Computed values

bare α-Al2O3(0001) slab, ordered monolayer of the carboxylic acid C5H10O2 (R-COOH → RCOO* + H*, R = butyl, H* on a surface anion), packing density 2.56 molecules/nm², 1 per supercell by optB88-vdW on rev-vdW-DF2 geometries (remark: this kind of calculation missed its lab check; such changes were mostly too negative) => work function change upon coating (vacuum level shift, no band bending) -0.99 eV
pristine (110) facet of W, ordered monolayer of the sulfonic acid C10H5F17O3S (R-SO3H → RSO3* + ½ H2, R = 1H,1H,2H,2H-perfluorodecyl), packing density 2.36 molecules/nm², 1 per supercell by optB88-vdW on rev-vdW-DF2 geometries (remark: this kind of calculation missed its lab check; such changes were mostly too negative; noisy by about 0.05 eV) => work function change upon coating -1.72 eV
pristine (111) facet of Cu, ordered monolayer of the carboxylic acid C12H22O2 (R-COOH → RCOO* + ½ H2, R = undec-10-enyl), packing density 3.64 molecules/nm², 1 per supercell by BEEF-vdW on rev-vdW-DF2 geometries (remark: this kind of calculation missed its lab check; such changes were mostly too negative) => work function change upon coating -0.53 eV
bare Ru(0001), ordered monolayer of the alkyne C8H6 (R-C≡CH → RCC* + ½ H2, R = phenyl), 3.17 molecules per nm², 1 per cell by optB88-vdW on rev-vdW-DF2 geometries (remark: this kind of calculation missed its lab check; such changes were mostly too negative; noisy by about 0.05 eV) => work function change upon coating -1.13 eV
bare m-HfO2(-111) surface, ordered monolayer of the alcohol C8H18O (R-OH → RO* + H*, R = octyl, H* on a surface anion), packing density 4.58 molecules/nm², 2 per supercell by rev-vdW-DF2 (remark: this kind of calculation missed its lab check; such changes were mostly too negative; protons moved, so the layer isn't quite the equation's product) => work function change upon coating (vacuum level shift, no band bending) -1.50 eV
pristine (110) facet of Mo, ordered monolayer of the alkyne C12H5F17 (R-C≡CH → RCC* + ½ H2, R = 1H,1H,2H,2H-perfluorodecyl), packing density 2.38 molecules/nm², 1 per supercell by BEEF-vdW on rev-vdW-DF2 geometries (remark: this kind of calculation missed its lab check; such changes were mostly too negative) => work function change upon coating 0.13 eV